Computed values

| Formula | Space group | Case | Theory | Remark | Result |
|---|---|---|---|---|---|
| L10 TiGa | - | uniaxial [001] strain of -1.2% | MACE-MPA-0 (machine-learned potential) | - | energy relative to the unstrained cell 0.782 meV/atom; uniaxial stress, positive in tension -1.320 GPa |
| PbBrI | R3m | +2.4% biaxial strain in the (0001) plane | rev-vdW-DF2 | - | energy relative to the unstrained cell 3.326 meV/atom; mean in-plane stress, positive in tension 0.570 GPa |
| WMo3S8 | P-6m2 | -2.4% biaxial strain in the (0001) plane | DFT-LDA | doubtful: it includes the strain energy of another functional's geometry | energy relative to the unstrained cell -24.23 meV/atom |
| rhombohedral Sc₂InAlN₄ (scandium indium aluminum nitride) | R3m, no. 160 | +1.5% biaxial strain parallel to (0001), zero out-of-plane strain | PET-MAD-S 1.6 (machine-learned potential) | - | energy relative to the unstrained cell 8.052 meV/atom; mean in-plane stress, positive in tension 7.700 GPa |
| trigonal CdZnSSe | P3m1, no. 156 | -2.25% biaxial strain parallel to (0001), zero out-of-plane strain | Stillinger-Weber (force field) | - | energy relative to the unstrained cell 12.30 meV/atom; mean in-plane stress, positive in tension -3.841 GPa |
| trigonal MnFe₂Ni₉ intermetallic | P3̄m1, no. 164 | uniaxial [112̄0] strain of +1.5% | PET-OMat-S (machine-learned potential) | - | energy relative to the unstrained cell 1.803 meV/atom; uniaxial stress, positive in tension 3.386 GPa |
| trigonal InGa₃Se₂S₂ | P3m1, no. 156 | (0001) biaxial strain, ε = +3% | PET-OMat-S+D3(BJ) (machine-learned potential) | - | energy relative to the unstrained cell 13.96 meV/atom; mean in-plane stress, positive in tension 2.927 GPa |
| monoclinic InGa₂Al₃P₆ (indium gallium aluminum phosphide) | Pm, no. 6 | +1.5% biaxial strain parallel to (010), zero out-of-plane strain | PET-OMat-S (machine-learned potential) | - | energy relative to the unstrained cell 5.454 meV/atom; mean in-plane stress, positive in tension 2.607 GPa |
| rhombohedral PbCdSSe | R3m, no. 160 | (112̄0) biaxial strain, ε = +1% | GGA-PBEsol | - | energy relative to the unstrained cell 1.264 meV/atom; mean in-plane stress, positive in tension 0.935 GPa |
| InGa3Al2N6 | Cm | +2% uniaxial strain along [100], other dimensions held | MACE-MPA-0 (machine-learned potential) | - | energy relative to the unstrained cell 4.511 meV/atom; uniaxial stress, positive in tension 5.949 GPa |
| trigonal WMoSe₄ (tungsten molybdenum selenide) | P3̄m1, no. 164 | +1.5% biaxial strain parallel to (0001), zero out-of-plane strain | PBE+D3(BJ) | - | energy relative to the unstrained cell 5.827 meV/atom; mean in-plane stress, positive in tension 3.285 GPa |
| hexagonal W₃MoS₈ (tungsten molybdenum sulfide) | P6̄m2, no. 187 | +1% [11̄00] uniaxial strain, lateral dimensions fixed | CHGNet 0.3.0+D3(BJ) (machine-learned potential) | - | energy relative to the unstrained cell 0.866 meV/atom; uniaxial stress, positive in tension 1.526 GPa |